{"compound": "titanium aluminide (TiAl)", "space_group": "P4/mmm, no. 123", "system": "L1₀ lattice, sheared in the [110] direction on the (001) plane, remaining stresses relaxed", "method": "r²SCAN", "remark": "run without spin, though a magnetic state lies lower at the highest stress; past the first instability in r2SCAN", "bond distance r_Ti–Al (bond with the largest elongation, shear strain 21%) [Å]": 3.139, "bond distance r_Ti–Al (bond with the largest elongation, shear strain 24.5%) [Å]": 3.199, "bond distance r_Ti–Al (bond with the largest elongation, shear strain 28%) [Å]": 3.259}
{"compound": "titanium trialuminide (TiAl3)", "space_group": "I4/mmm, no. 139", "system": "D0₂₂, (001)[010] shear, other stress components relaxed", "method": "r²SCAN", "bond distance r_Ti–Al (bond with the largest elongation, shear strain 17.5%) [Å]": 3.212, "bond distance r_Ti–Al (bond with the largest elongation, shear strain 21%) [Å]": 3.297, "bond distance r_Ti–Al (bond with the largest elongation, shear strain 22.8%) [Å]": 3.343, "bond distance r_Ti–Al (bond with the largest elongation, shear strain 23.6%) [Å]": 3.368, "bond distance r_Ti–Al (bond with the largest elongation, shear strain 24.1%) [Å]": 3.385}